Simulation summary

formula; space group; case; functional; remark; energy of substitution [eV]
ordered Hf0.2Ti0.8N; C2/m, no. 12; P_N (next to 2 Hf and 4 Ti), site fraction 1/15; r²SCAN; doubtful: it includes the strain energy of another functional's geometry; 4.05
cinnabar HgTe; -; In_Hg, site fraction 1/12; GGA-PBE; -; 0.06
InN3ScY; Imm2, no. 44; Hf_Y, site fraction 1/5; GGA-PBEsol; -; -0.09
Co2Si2Zr; I4/mmm, no. 139; Al_Si, site fraction 1/10; GGA-PBEsol; -; 1.36
C3Hf2N3Ti4; P1, no. 1; Si_C (site 3 of 3), site fraction 1/6; GGA-PBEsol; -; 3.29
Mo2S3Se; P3m1; F substituting for S (site 2 of 3), 1 in 12; PBE+D3(BJ); -; 0.04
As5Ga3In3P; R3, no. 146; Si_In (site 3 of 3), site fraction 1/12; PET-OMat-S (machine-learned potential); -; 0.32
ordered In0.6Al0.4N; R3m, no. 160; Pb_In (site 2 of 3), site fraction 1/12; r2SCAN+rVV10; -; 2.49
AlInO6Sc2; R3, no. 146; Si_Al, site fraction 1/4; r²SCAN; -; 3.51
MoReS4; P-1, no. 2; Se_S (site 3 of 4), site fraction 1/16; PBE+D3(BJ); -; 0.43
Li2Ga2AlGe; P1; Pb substituting for Ga (site 3 of 4), 1 in 8; GGA-PBE; doubtful: it includes the strain energy of another functional's geometry; 0.65
AsGa; -; Si_As, site fraction 1/16; PET-OMAD-S (machine-learned potential); -; 1.07
C3GeSi4; P-43m, no. 215; P_Ge, site fraction 1/4; GGA-PBEsol; doubtful: it includes the strain energy of another functional's geometry; -2.51
MoSe7TeW3; Cm, no. 8; Ta_W (site 1 of 3), site fraction 1/6; vdW-DF2; doubtful: it includes the strain energy of another functional's geometry; -0.82
GaInSeTe; P-6m2, no. 187; As_Te, site fraction 1/8; PBE+D3; doubtful: it includes the strain energy of another functional's geometry; 0.74
PdSi; P213, no. 198; Sn_Si, site fraction 1/16; GGA-PBEsol; doubtful: it includes the strain energy of another functional's geometry; 0.35